| Crystal | Space group | Case | Functional | Remark | ⁹⁵Mo principal hyperfine coupling constant of smallest magnitude [MHz] | ⁹⁵Mo HFC tensor principal component (intermediate in magnitude) [MHz] | ⁹⁵Mo hyperfine A-tensor eigenvalue with the largest absolute value [MHz] | Core contribution to the Fermi contact term of ⁹⁵Mo [MHz] |
|---|---|---|---|---|---|---|---|---|
| alpha-Al2O3 | R-3c | interstitial Mo, charge +2, spin 1, about S6 symmetry, nucleus: Mo with 6 O at 2.07 Å and 2 Al at 2.30 Å, part of the defect and with the most spin | DFT-HSE06 | transition-metal guests' couplings missed their lab check; the orbital term is left out, and may be large | 91.2 | 91.2 | 125 | 15.4 |